formula & symmetry & case & functional & remark & result \\
\hline
PdSc$_3$O(110) slab & Cmcm & 9.5 Å film & HSE06 & doubtful: it includes the strain energy of another functional's geometry & surface energy σ 1.4 J/m2 \\
Cd3S2Se & Pmn21 & Ga substituting for Cd (next to 4 S), 1 in 12 & r2SCAN & - & length of lattice vector a 4.222 Å; lattice parameter b 12.65 Å; unit-cell edge length c 5.914 Å; average distance from the impurity site to the 4 nearest atoms 2.372 Å; volume change per atom -0.553 % \\
PdNiTe & Pnma & (010) surface, 9.4 Å film & PBEsol & - & E$_{vac}$ − E$_F$ 4.7 eV \\
pyrite-type RuS$_2$(110) slab & - & 7.9 Å film & MS2 & doubtful: it includes the strain energy of another functional's geometry & surface energy σ 2.1 J/m2 \\
Pt$_{12}$CrMg$_3$ & P4/mmm & Pt-site Pd (site 3 of 5), 1 in 24 & r2SCAN & - & mean density of states in a window of roughly ±0.4 eV centred on E$_F$ 0.814 states/eV per atom; spin polarization near the Fermi level 11.12 %; net spin magnetic moment per cell 5.119 μB; maximum site-projected spin moment 3.098 μB \\
Cu$_2$PtCo(100) slab & I-4m2 & 7.4 Å film & r2SCAN & doubtful: the reference from which the result counts may be unsound & surface energy σ 1.6 J/m2 \\
AlFeMnTi & F-43m & Al-site Cd, 1 in 8 & PBEsol & - & mean density of states in a window of roughly ±0.4 eV centred on E$_F$ 0.837 states/eV per atom; spin polarization near the Fermi level -72.29 %; net spin magnetic moment per cell 16.64 μB; maximum site-projected spin moment 1.834 μB \\
TiNb5Co16Al2 & Fmmm & - & r2SCAN & - & enthalpy of mixing ΔH$_{mix}$ from the Pmmm end members Ti$_3$Co$_8$Al and Nb$_3$Co$_8$Al 25.60 meV/atom \\
Fe$_{11}$Si & Cmmm & - & r2SCAN & doubtful & bulk modulus K 173 GPa \\
Ni$_2$PTe$_2$ & P6$_3$/mmc & two-dimensional crystal, 1 layer & r2SCAN+D3(BJ) & - & average distance from each atom to its closest neighbor 2.423 Å; thickness d from the bottommost to the topmost atom 5.263 Å; length of lattice vector a 3.565 Å \\
SrVNiAs2 & I-4m2 & - & r2SCAN & - & mean density of states in a window of roughly ±0.4 eV centred on E$_F$ 0.484 states/eV per atom; spin polarization near the Fermi level 40.38 %; maximum site-projected spin moment 1.546 μB \\
HfZrAg & I4mm & (110) surface, 11.3 Å film & rev-vdW-DF2 & doubtful: it includes the strain energy of another functional's geometry & surface energy σ 2.0 J/m2 \\
MgK$_2$GeSe$_4$(001) slab & I-42m & 10.0 Å film & SCAN & - & conduction band minimum below the vacuum level 4.5 eV \\
Heusler GaMnCo$_2$(110) slab & - & 4.0 Å film & vdW-DF-cx & - & E$_{vac}$ − E$_F$ 4.5 eV \\
cubic Fr$_{2}$NaAsBr$_{6}$ & #225 & - & HSE06 & - & calculated minimum direct band gap 3.425 eV; orientationally averaged effective hole mass (harmonic average) 1.818 mₑ \\
BiInSb2Te6 & - & sheet & PBEsol & doubtful & E$_{vac}$ − E$_{VBM}$ 5.0 eV \\